hafnon (hafnium silicate), oxygen divacancy (Vac_O–Vac_O) by r2SCAN meta-GGA => transition level above valence band (+4/+2) 2.39 eV, transition level above valence band (+2/+1) 2.50 eV, transition level above valence band (+1/0) 3.25 eV, transition level above valence band (0/-2) 5.25 eV, transition level above valence band (-2/-3) 5.67 eV, transition level above valence band (-3/-4) 5.99 eV
V0.75Ru0.25O2 (space group Pmma), random alloy by r2SCAN+U (remark: The cell didn't keep the structure that is given, since the atoms of one kind of site moved 0.13 Å together, so its values are those of a distorted form) => energy of formation -2.15 eV/atom
half-Heusler ScNiBi (space group F-43m, #216), (111) surface plane, Sc termination above Ni, from the bulk band edges by HSE06 hybrid DFT => ionization energy 3.40 eV
wurtzite beryllium oxide (space group P63mc, #186), migration of the antimony interstitial, 3+ charge state by HSE06 hybrid DFT (remark: In r2SCAN a form with the displaced host atom further from the guest, or the host further rearranged, lies up to 0.1 eV below the lowest compact form) => migration barrier (in all three dimensions) 2.12 eV
Al4GeO8 (space group C2/m, #12), silicon incorporated on the aluminum sublattice (Si_Al), most favourable growth environment for this defect, position 4i, (x, y, z) = (0.46, 0, 0.29) by r2SCAN with HSE06 band edges (remark: further charges may be stable) => formation energy with Fermi level in mid gap 0.36 eV
KMgP3O9 (space group P-6c2), C on O's site, site 12l at 0.07 0.41 0.12 by HSE06 hybrid DFT => transition level above valence band (+3/+2) 0.97 eV, transition level below conduction band (+3/+2) 6.04 eV, transition level above valence band (+2/+1) 1.24 eV, transition level below conduction band (+2/+1) 5.77 eV, transition level above valence band (+1/0) 2.59 eV, transition level below conduction band (+1/0) 4.42 eV
ordered W0.875Mo0.125Se2 (space group P-6m2, #187), (0001) surface plane, 4 Se termination above W3Mo, from the bulk band edges by r2SCAN+rVV10 => ionization energy 5.06 eV
bixbyite indium oxide (space group Ia-3, #206), silicon-vacancy pair (Si_In–Vac_O) by r2SCAN meta-GGA => lowest energy found relative to the nearest pair (charge +3, 3.83 Å apart) 1.36 eV, lowest energy found relative to the nearest pair (charge +3, 4.03 Å apart) 1.38 eV, lowest energy found relative to the nearest pair (charge +3, 4.28 Å apart) 1.20 eV, lowest energy found relative to the nearest pair (charge +3, 4.3 Å apart) 1.17 eV, lowest energy found relative to the nearest pair (charge +3, 4.31 Å apart) 1.47 eV, lowest energy found relative to the nearest pair (charge +3, 4.34 Å apart) 1.15 eV
m-hafnium oxide, barium-scandium pair (Ba_Hf–Sc_Hf) by r2SCAN meta-GGA => lowest energy found relative to the nearest pair (charge -3, 4.54 Å apart) 0.03 eV
ordered Mg0.75Zn0.25O (space group Cm, #8), (10-1) surface plane, Mg2O2 termination above MgZnO2, from the bulk band edges by HSE06 hybrid DFT => electron affinity 2.10 eV
CeP2O6F2 (space group P-3m1, #164) by r2SCAN+rVV10 => volume 13.7 Å³/atom
BaTeF6 (space group Fdd2), (110) surface, ending in 2 F (out of 3 F) over half a plane of F, half a plane of Te, BaF, F, F, half a plane of F, F (out of 3 F) and 2 F by r2SCAN meta-GGA => surface energy 0.34 J/m2
PdSe2 (space group Pbca) by r2SCAN+rVV10 => calculated layer band gap 1.61 eV, calculated layer least direct gap 1.69 eV
Ga2SnO4 (space group Ama2, #40), (120) surface plane, a half layer of O termination above O and Ga, from the bulk band edges by HSE06 hybrid DFT => electron affinity 3.02 eV
La2Ag3InGa4 (space group P-4m2, #115), (001) surface plane, La termination above Ga by r2SCAN meta-GGA => work function 2.36 eV
cubic lead fluoride, (110) surface plane, a half layer of PbF2 termination above PbF2, from the bulk band edges by r2SCAN meta-GGA => ionization energy 6.76 eV